## Ba3Ga2Si2 (Immm), neutral V_{Ga}, 35-atom supercell, referenced to the pure elements
PET-OMat-S (machine-learned potential) results
formation energy: 1.48 eV

## CoTeI (Pmmn), neutral I_{Te}, 24-atom supercell, referenced to the pure elements
rVV10 results
formation energy: -0.02 eV

## Ru3GaAl2 (Cmmm), neutral V_{Ru} (next to 6 Al and 2 Ga), 24-atom supercell, referenced to the pure elements
vdW-DF-C09 results
remark: doubtful: it includes the strain energy of another functional's geometry
formation energy: 1.56 eV

## Sc2Au3In (P-3m1), neutral Sc_{In}, 36-atom supercell, referenced to the pure elements
r2SCAN+SOC results
remark: doubtful: it includes the strain energy of another functional's geometry
formation energy: -0.79 eV

## Mg8LaZn4 (I4/mmm), neutral Zn-on-La antisite, 52-atom cell, from the pure elements
vdW-DF2 results
remark: doubtful: it includes the strain energy of another functional's geometry
formation energy: 1.89 eV

## Hf4Zr3C7 (R3m), neutral V_{Hf} (site 2 of 4), 42-atom supercell, referenced to the pure elements
WC results
remark: doubtful: it includes the strain energy of another functional's geometry
formation energy: 9.88 eV

## Y2CuAl7 (P4mm), neutral V_{Al} (site 1 of 5), 30-atom supercell, referenced to the pure elements
HSE06 hybrid DFT results
remark: doubtful: it includes the strain energy of another functional's geometry
formation energy: 0.58 eV

## Cs3RhF6 (R-3), neutral Cs vacancy (site 1 of 2), 30-atom cell, from the pure elements
DFT (PBEsol) results
formation energy: 3.20 eV

## Pb7STe6 (C2/m), neutral S interstitial, 42-atom cell, from the pure elements
DFT (PBEsol) results
formation energy: 0.96 eV

## Al4CN2O (I-42m), neutral V_{N}, 40-atom supercell, referenced to the pure elements
MACE-MPA-0 (machine-learned potential) results
formation energy: 4.45 eV

## 2H-niobium ditelluride, neutral V_{Nb}, 24-atom host supercell, Te-rich regime
PET-OMat-S (machine-learned potential) results
remark: doubtful: it includes the strain energy of another functional's geometry
formation energy: 1.17 eV

## Li2TeI6, neutral V_{Te} in a sheet, 63-atom supercell, referenced to the pure elements
HSE06 hybrid DFT results
remark: doubtful: it includes the strain energy of another functional's geometry
formation energy: 3.85 eV

## Mo2RuAl5 (P4/mmm), neutral Al_{Mo} (next to 12 Al), 32-atom supercell, referenced to the pure elements
PET-MAD-S 1.6 (machine-learned potential) results
formation energy: 1.23 eV

## NbMnFeAl (F-43m), neutral Al_{Nb}, 32-atom supercell, referenced to the pure elements
DFT (PBEsol) results
formation energy: 0.31 eV

## ordered Ba0.5Sr0.5Te (R-3m), neutral Cu_{i}, 28-atom supercell, referenced to the pure elements
MS-PBEl results
remark: doubtful: it includes the strain energy of another functional's geometry
formation energy: 1.75 eV

## ordered Cd0.875Hg0.125S0.5Se0.5 (P1), neutral V_{Cd} (site 2 of 7), 32-atom supercell, referenced to the pure elements
r2SCAN meta-GGA results
formation energy: 4.24 eV

## GaAl5Sb6 (Pmm2), neutral Ga_{Sb} (site 1 of 4), 48-atom supercell, referenced to the pure elements
MACE-MPA-0 (machine-learned potential) results
formation energy: 1.19 eV

## Pd9AuIn2 (P4/mmm), neutral In vacancy, 24-atom cell, from the pure elements
r2SCAN meta-GGA results
formation energy: 3.34 eV

## Hf2Ti4In3 (C2/m), neutral Hf_{In} (next to 4 Hf, 2 In and 6 Ti), 27-atom supercell, referenced to the pure elements
HSE06 hybrid DFT results
remark: doubtful: it includes the strain energy of another functional's geometry
formation energy: 0.99 eV

## Ca3GaN (Pm-3m), neutral Ga vacancy, 35-atom cell, from the pure elements
HSE06 hybrid DFT results
remark: doubtful: it includes the strain energy of another functional's geometry
formation energy: 0.58 eV

## BaAu2GaSi (P4/nmm), neutral V_{Si}, 30-atom supercell, referenced to the pure elements
OFR2 results
remark: doubtful: it includes the strain energy of another functional's geometry
formation energy: 0.45 eV

## HfCu2Al (P6_3/mmc), neutral Al_{Hf}, 32-atom supercell, referenced to the pure elements
PET-OMAD-S (machine-learned potential) results
formation energy: 1.17 eV

## Zr2Sb (I4/mmm), neutral V_{Sb}, 30-atom host supercell, Zr-rich regime
DFT-LDA results
remark: doubtful: it includes the strain energy of another functional's geometry
formation energy: 2.71 eV

## Pd2AgZn (P4/mmm), neutral Ag vacancy, 32-atom cell, from the pure elements
AM05 results
remark: doubtful: it includes the strain energy of another functional's geometry
formation energy: 1.88 eV